| Compound | Symmetry | Theory | Result |
|---|---|---|---|
| 4H-PbI2 | P63mc | r2SCAN+rVV10 | electron density of states mass 0.49 m_e; effective density of conduction states at 300 K 8.7e+18 per cm³; distance to the next conduction band 0.00 eV; hole mass 1.1 m_e; hole density of states mass 1.0 m_e; effective density of valence states at 300 K 2.7e+19 per cm³ |
| HfTi2Pt4Sb4 | #121 | DFT (r2SCAN) | electron density of states mass 1.1 m_e; effective density of conduction states at 300 K 2.9e+19 per cm³; distance to the next conduction band 0.14 eV; hole mass 1.0 m_e; hole density of states mass 3.3 m_e; effective density of valence states at 300 K 1.5e+20 per cm³ |
| Sr2RhPaO6 | #225 | DFT (r2SCAN) | electron density of states mass 45 m_e; effective density of conduction states at 300 K 7.6e+21 per cm³; distance to the next conduction band 0.19 eV; hole mass 1.6 m_e; hole density of states mass 9.4 m_e; effective density of valence states at 300 K 7.3e+20 per cm³ |
| V3O5F | #10 | r2SCAN+U | electron density of states mass 3.2 m_e; effective density of conduction states at 300 K 1.4e+20 per cm³; distance to the next conduction band of its spin 0.10 eV; distance to the conduction bottom of the other spin 1.28 eV; hole mass 4.3 m_e; hole density of states mass 5.9 m_e |
| TlPuBr6 | #148 | r2SCAN+rVV10 | electron density of states mass 24 m_e; effective density of conduction states at 300 K 3e+21 per cm³; distance to the next conduction band of its spin 0.05 eV; hole mass 13 m_e; hole density of states mass 16 m_e; effective density of valence states at 300 K 1.6e+21 per cm³ |
| SrAcNpN4 | I4mm | DFT (r2SCAN) | electron density of states mass 30 m_e; effective density of conduction states at 300 K 4.1e+21 per cm³; distance to the next conduction band 0.19 eV; hole mass 1.7 m_e; hole density of states mass 3.2 m_e; effective density of valence states at 300 K 1.4e+20 per cm³ |
| 9R-CsNiF3 | - | r2SCAN+U | electron density of states mass 23 m_e; effective density of conduction states at 300 K 2.7e+21 per cm³; distance to the next conduction band of its spin 0.00 eV; hole density of states mass 21 m_e; effective density of valence states at 300 K 2.4e+21 per cm³; distance to the next valence band of its spin 0.00 eV |
| AcCdCr2O8 | #119 | r2SCAN+U | electron density of states mass 2.1 m_e; effective density of conduction states at 300 K 7.7e+19 per cm³; distance to the next conduction band of its spin 0.18 eV; hole mass 12 m_e; hole density of states mass 9.3 m_e; effective density of valence states at 300 K 7.2e+20 per cm³ |
| Pr2SiO4(CO3) | #2 | DFT (r2SCAN) | electron density of states mass 3.9 m_e; effective density of conduction states at 300 K 1.9e+20 per cm³; distance to the next conduction band 0.35 eV; hole mass 3.1 m_e; hole density of states mass 3.7 m_e; effective density of valence states at 300 K 1.8e+20 per cm³ |
| Tb3SbO7 | #63 | DFT (r2SCAN) | electron density of states mass 0.54 m_e; effective density of conduction states at 300 K 9.9e+18 per cm³; distance to the next conduction band 1.46 eV; hole mass 1.6 m_e; hole density of states mass 1.9 m_e; effective density of valence states at 300 K 6.6e+19 per cm³ |
| BaNiMo2O8 | #148 | r2SCAN+U | electron density of states mass 11 m_e; effective density of conduction states at 300 K 9.6e+20 per cm³; distance to the next conduction band of its spin 0.03 eV; distance to the conduction bottom of the other spin 0.21 eV; hole mass 5.6 m_e; hole density of states mass 6.2 m_e |
| Cs2Co(SO4)2·6H2O | #14 | r2SCAN+U | electron density of states mass 20 m_e; effective density of conduction states at 300 K 2.2e+21 per cm³; distance to the next conduction band of its spin 0.00 eV; distance to the conduction bottom of the other spin 1.04 eV; hole density of states mass 14 m_e; effective density of valence states at 300 K 1.3e+21 per cm³ |
| Na4PrPu3S8 | #166 | DFT (r2SCAN) | electron density of states mass 15 m_e; effective density of conduction states at 300 K 1.5e+21 per cm³; distance to the next conduction band of its spin 0.00 eV; distance to the conduction bottom of the other spin 0.78 eV; hole mass 45 m_e; hole density of states mass 17 m_e |
| RbVO2(IO3)2 | #2 | DFT (r2SCAN) | electron density of states mass 7.6 m_e; effective density of conduction states at 300 K 5.3e+20 per cm³; distance to the next conduction band 0.02 eV; hole mass 15 m_e; hole density of states mass 15 m_e; effective density of valence states at 300 K 1.5e+21 per cm³ |
| RbAuBr2 | #166 | r2SCAN+rVV10 | electron density of states mass 0.63 m_e; effective density of conduction states at 300 K 1.3e+19 per cm³; distance to the next conduction band 2.86 eV; hole mass 2.7 m_e; hole density of states mass 5.6 m_e; effective density of valence states at 300 K 3.3e+20 per cm³ |
| RaTi(AsO4)2 | #12 | DFT (r2SCAN) | electron density of states mass 2.7 m_e; effective density of conduction states at 300 K 1.1e+20 per cm³; distance to the next conduction band 0.40 eV; hole mass 2.7 m_e; hole density of states mass 6.8 m_e; effective density of valence states at 300 K 4.5e+20 per cm³ |
| Na2NpPuCl8 | #10 | r2SCAN+rVV10 | electron density of states mass 15 m_e; effective density of conduction states at 300 K 1.4e+21 per cm³; distance to the next conduction band of its spin 0.18 eV; distance to the conduction bottom of the other spin 1.59 eV; hole mass 11 m_e; hole density of states mass 8.7 m_e |
| SrMg3Cl8 | R-3m | r2SCAN+rVV10 | electron density of states mass 0.47 m_e; effective density of conduction states at 300 K 8e+18 per cm³; distance to the next conduction band 0.81 eV; hole mass 2.9 m_e; hole density of states mass 8.2 m_e; effective density of valence states at 300 K 5.9e+20 per cm³ |
| Tl4HgPu3O12 | Im-3m | DFT (r2SCAN) | electron density of states mass 0.77 m_e; effective density of conduction states at 300 K 1.7e+19 per cm³; distance to the next conduction band of its spin 0.33 eV; distance to the conduction bottom of the other spin 1.09 eV; hole mass 1.5 m_e; hole density of states mass 1.4 m_e |
| Cs4NaHf3H2F19 | #11 | DFT (r2SCAN) | electron density of states mass 2.5 m_e; effective density of conduction states at 300 K 1e+20 per cm³; distance to the next conduction band 0.00 eV; hole density of states mass 23 m_e; effective density of valence states at 300 K 2.7e+21 per cm³; distance to the next valence band 0.00 eV |
| C7H5NO5 | #2 | r2SCAN+rVV10 | electron density of states mass 7.8 m_e; effective density of conduction states at 300 K 5.4e+20 per cm³; distance to the next conduction band 0.01 eV; hole mass 4.3 m_e; hole density of states mass 4.0 m_e; effective density of valence states at 300 K 2e+20 per cm³ |
| Fe3(P2O7)2 | #1 | r2SCAN+U | electron density of states mass 17 m_e; effective density of conduction states at 300 K 1.8e+21 per cm³; distance to the next conduction band of its spin 0.03 eV; distance to the conduction bottom of the other spin 0.07 eV; hole mass 39 m_e; hole density of states mass 17 m_e |
| BaAl2Si2O8 | #164 | DFT (r2SCAN) | electron density of states mass 0.57 m_e; effective density of conduction states at 300 K 1.1e+19 per cm³; distance to the next conduction band 1.88 eV; hole mass 2.0 m_e; hole density of states mass 3.7 m_e; effective density of valence states at 300 K 1.8e+20 per cm³ |
| C10H10Cl2N2Si | P-1 | r2SCAN+rVV10 | electron density of states mass 4.2 m_e; effective density of conduction states at 300 K 2.2e+20 per cm³; distance to the next conduction band 0.19 eV; hole mass 13 m_e; hole density of states mass 11 m_e; effective density of valence states at 300 K 8.8e+20 per cm³ |
| TcH2Br6 | #15 | r2SCAN+rVV10 | electron density of states mass 14 m_e; effective density of conduction states at 300 K 1.3e+21 per cm³; distance to the next conduction band of its spin 0.00 eV; hole mass 19 m_e; hole density of states mass 11 m_e; effective density of valence states at 300 K 9.2e+20 per cm³ |
| Rb2PaSb2S6 | #12 | r2SCAN+rVV10 | electron density of states mass 2.4 m_e; effective density of conduction states at 300 K 9.4e+19 per cm³; distance to the next conduction band of its spin 0.09 eV; distance to the conduction bottom of the other spin 0.02 eV; hole density of states mass 17 m_e; effective density of valence states at 300 K 1.8e+21 per cm³ |
| K2PuO4 | #139 | DFT (r2SCAN) | electron density of states mass 9.4 m_e; effective density of conduction states at 300 K 7.2e+20 per cm³; distance to the next conduction band of its spin 0.00 eV; hole mass 11 m_e; hole density of states mass 13 m_e; effective density of valence states at 300 K 1.1e+21 per cm³ |
| KPbScBr6 | #163 | r2SCAN+rVV10 | electron density of states mass 30 m_e; effective density of conduction states at 300 K 4.2e+21 per cm³; distance to the next conduction band 0.00 eV; hole mass 4.7 m_e; hole density of states mass 9.9 m_e; effective density of valence states at 300 K 7.8e+20 per cm³ |
| Au(AsF6)F | #74 | DFT (r2SCAN) | electron density of states mass 5.7 m_e; effective density of conduction states at 300 K 3.4e+20 per cm³; distance to the next conduction band of its spin 2.89 eV; hole mass 7.2 m_e; hole density of states mass 9.3 m_e; effective density of valence states at 300 K 7.1e+20 per cm³ |
| C20H22CuN4O8 | #2 | r2SCAN+rVV10 | electron density of states mass 12 m_e; effective density of conduction states at 300 K 9.9e+20 per cm³; distance to the next conduction band of its spin 1.03 eV; distance to the conduction bottom of the other spin 1.04 eV; hole mass 3.2 m_e; hole density of states mass 3.4 m_e |
| C2H4AgN5O5 | Cc | r2SCAN+rVV10 | electron density of states mass 17 m_e; effective density of conduction states at 300 K 1.7e+21 per cm³; distance to the next conduction band 0.00 eV; hole mass 30 m_e; hole density of states mass 19 m_e; effective density of valence states at 300 K 2.1e+21 per cm³ |
| Rb3Ac(BO3)2 | #164 | DFT (r2SCAN) | electron density of states mass 0.50 m_e; effective density of conduction states at 300 K 8.9e+18 per cm³; distance to the next conduction band 2.20 eV; hole mass 3.1 m_e; hole density of states mass 4.6 m_e; effective density of valence states at 300 K 2.4e+20 per cm³ |